First-principles data

1. LiNbO3-type ZnSnO3(11-20) surface (space group R3c), d_slab = 5.4 Å: PBE mean nearest-neighbor separation 1.980 Å, film thickness (nucleus to nucleus) 4.778 Å, shortest interatomic distance 1.884 Å
2. trigonal Sn2CSi(11-20) surface (space group P3m1), d_slab = 3.9 Å: PBE mean nearest-neighbor separation 2.195 Å, film thickness (nucleus to nucleus) 3.118 Å, shortest interatomic distance 2.063 Å
3. CuPt-ordered In2AsSb (space group R3m), (11-20) surface, 8.9 Å film: PBEsol mean nearest-neighbor separation 2.675 Å, film thickness (nucleus to nucleus) 7.665 Å, shortest interatomic distance 2.623 Å
4. Rh (space group Fm-3m), (111) surface, 8.9 Å film: PBE mean nearest-neighbor separation 2.679 Å, film thickness (nucleus to nucleus) 6.532 Å, shortest interatomic distance 2.674 Å
5. CuSbS2 (space group Pnma), (100) surface, 6.0 Å film: PBEsol mean nearest-neighbor separation 2.347 Å, film thickness (nucleus to nucleus) 4.402 Å, shortest interatomic distance 2.185 Å
6. rhombohedral Sb(0001) surface (space group R-3m), d_slab = 18.4 Å: PBEsol mean nearest-neighbor separation 2.915 Å, film thickness (nucleus to nucleus) 16.31 Å, shortest interatomic distance 2.913 Å
7. monoclinic W2S3Se (space group Pm), atomically thin sheet, 2 monolayers: PBE+D3(BJ) mean nearest-neighbor separation 2.429 Å, thickness excluding van der Waals radii 9.473 Å, average interlayer distance d 6.164 Å
8. NbSiAs, thin (100)-oriented layer, ~10 Å thick, outermost As replaced by N: PBEsol mean nearest-neighbor separation 2.397 Å, thickness excluding van der Waals radii 9.065 Å, distance from a substituent to the closest unsubstituted atom of the slab 2.068 Å
9. D019 WCo3(0001) surface (space group P63/mmc), d_slab = 4.0 Å: PBEsol mean nearest-neighbor separation 2.376 Å, film thickness (nucleus to nucleus) 1.997 Å, shortest interatomic distance 2.376 Å
10. fcc Sc(111) surface, d_slab = 8.1 Å: r2SCAN mean nearest-neighbor separation 3.253 Å, film thickness (nucleus to nucleus) 5.283 Å, shortest interatomic distance 3.253 Å
11. trigonal ZrMoCN(11-20) surface (space group P3m1), d_slab = 9.0 Å: LDA mean nearest-neighbor separation 2.096 Å, film thickness (nucleus to nucleus) 7.691 Å, shortest interatomic distance 1.979 Å
12. rhombohedral LiBiO3(11-20) surface (space group R-3c), d_slab = 8.2 Å: PBE mean nearest-neighbor separation 1.973 Å, film thickness (nucleus to nucleus) 7.520 Å, shortest interatomic distance 1.851 Å
13. Al3PAs2 (space group P3m1), (11-20) surface, 4.0 Å film: PBE mean nearest-neighbor separation 2.363 Å, film thickness (nucleus to nucleus) 2.545 Å, shortest interatomic distance 2.304 Å
14. hexagonal MoC(10-10) surface (space group P63/mmc), d_slab = 10.0 Å: PBEsol mean nearest-neighbor separation 2.133 Å, film thickness (nucleus to nucleus) 8.613 Å, shortest interatomic distance 2.072 Å
15. B20 NiSi(001) surface, d_slab = 6.7 Å: PBEsol mean nearest-neighbor separation 2.299 Å, film thickness (nucleus to nucleus) 5.305 Å, shortest interatomic distance 2.267 Å
16. BaSrF4 (space group Pmn21), (100) surface, 6.0 Å film: PBE mean nearest-neighbor separation 2.437 Å, film thickness (nucleus to nucleus) 5.871 Å, shortest interatomic distance 2.344 Å